Simulation summary

Task: estimate the perturbation theory (r2SCAN) result for ordered Mg₀.₂Cd₀.₈Se in I4̄.
Answer: high-frequency dielectric constant used as input to AMSET 5.9

Task: estimate the perturbation theory (r2SCAN) result for Rh7As5Se11 in R3 (temperature: 600, bands: hse06, carriers: electrons, doping: 19).
Answer: high-frequency dielectric constant used as input to AMSET 18.7

Task: estimate the perturbation theory (r2SCAN) result for hexaindium heptasulfide in P2₁/m.
Answer: high-frequency dielectric constant used as input to AMSET 8.8

Task: estimate the perturbation theory (r2SCAN) result for KLi₄Mg₂Bi₂Sb in R3m (temperature: 600, bands: hse06, carriers: electrons, doping: 19).
Answer: high-frequency dielectric constant used as input to AMSET 9.2

Task: estimate the perturbation theory (r2SCAN) result for KBaBiUO₇ in Imma (temperature: 900, bands: hse06, carriers: electrons, doping: 19).
Answer: high-frequency dielectric constant used as input to AMSET 4.6

Q: What does perturbation theory (r2SCAN) give for RuSbAs in P2₁/c (temperature: 600, bands: hse06, carriers: electrons, doping: 19)?
A: The high-frequency dielectric constant used as input to AMSET is 21.1.

Task: estimate the perturbation theory (r2SCAN) result for Te₄S in P3₂21 (temperature: 300, bands: hse06, carriers: holes, doping: 19).
Answer: high-frequency dielectric constant used as input to AMSET 19.2

Task: estimate the perturbation theory (r2SCAN) result for Ba₈Au₄AsP₃ in Pm3̄m (temperature: 600, bands: hse06, carriers: holes, doping: 19).
Answer: high-frequency dielectric constant used as input to AMSET 15.1

Q: What does perturbation theory (r2SCAN) give for Cd3Te2S in P3m1?
A: The high-frequency dielectric constant used as input to AMSET is 7.1.

Q: What does perturbation theory (r2SCAN) give for gold monosulfide in P2₁/c (temperature: 600, bands: hse06, carriers: holes, doping: 19)?
A: The high-frequency dielectric constant used as input to AMSET is 11.9.

Task: estimate the perturbation theory (r2SCAN) result for AgBiTeSe in R3m (temperature: 300, bands: hse06, carriers: holes, doping: 19).
Answer: high-frequency dielectric constant used as input to AMSET 23.1

Task: estimate the perturbation theory (r2SCAN) result for platinous iodide in Pnnm (temperature: 900, bands: hse06, carriers: electrons, doping: 19).
Answer: high-frequency dielectric constant used as input to AMSET 5.8